{"formula": "corundum (aluminum(III) oxide)", "case": "Zr at the Al position paired with the H interstitial, charge -2, spin 1, about C3 symmetry, nucleus: O with 4 Al at 1.84 to 2.00 Å, 3.21 Å from the atom with the most spin, mean of 3 alike", "xc": "DD-PBE0 on HSE06 geometries", "¹⁷O isotropic hyperfine coupling constant [MHz]": -8.80, "anisotropic ¹⁷O hyperfine coupling constant b (A∥ = a + 2b) [MHz]": -0.87, "quadrupolar coupling constant χ of oxygen-17 [MHz]": 2.25, "spin density integrated over the atom's Voronoi cell [electrons]": 0.026}
{"formula": "monoclinic hafnium(IV) oxide", "case": "Mg at the Hf position paired with Ti at the Hf position, charge -1, spin 1/2, about C1 symmetry, nucleus: O with 1 Mg at 2.16 Å and 2 Hf at 2.17 to 2.23 Å, with the most spin", "xc": "PBEsol on HSE06 geometries", "remark": "this charge is never the stable one", "¹⁷O isotropic hyperfine coupling constant [MHz]": -22.1, "anisotropic ¹⁷O hyperfine coupling constant b (A∥ = a + 2b) [MHz]": -86.6, "quadrupolar coupling constant χ of oxygen-17 [MHz]": -9.42, "spin density integrated over the atom's Voronoi cell [electrons]": 0.592}
{"formula": "MgO", "sg": "Fm-3m", "case": "B on Mg's site next to Ga on Mg's site, charge +1, spin 1/2, about Cs symmetry, nucleus: O with 1 B at 1.53 Å and 5 Mg at 2.09 to 2.40 Å, 1.53 Å from the atom with the most spin, mean of 2 alike", "xc": "DD-PBE0 on HSE06 geometries", "remark": "this charge is never the stable one", "¹⁷O isotropic hyperfine coupling constant [MHz]": -60.2, "anisotropic ¹⁷O hyperfine coupling constant b (A∥ = a + 2b) [MHz]": -6.44, "quadrupolar coupling constant χ of oxygen-17 [MHz]": -4.27, "spin density integrated over the atom's Voronoi cell [electrons]": 0.045}
{"formula": "monoclinic ZrO2", "sg": "P21/c", "case": "vanadium (V, which isn't a vacancy) on Zr's site, charge 0, spin 1/2, about C1 symmetry, nucleus: O with 3 Zr at 2.14 to 2.34 Å and 1 V at 2.23 Å, 2.23 Å from the atom with the most spin", "xc": "PBEsol on HSE06 geometries", "¹⁷O isotropic hyperfine coupling constant [MHz]": 2.90, "anisotropic ¹⁷O hyperfine coupling constant b (A∥ = a + 2b) [MHz]": -2.03, "quadrupolar coupling constant χ of oxygen-17 [MHz]": -1.52, "spin density integrated over the atom's Voronoi cell [electrons]": 0.006}